Crystal	Space group	Theory	Length of lattice vector a [Å]	Cell length c [Å]
RbPtO₆I	P312, no. 149	HSE06 hybrid DFT	5.165	6.445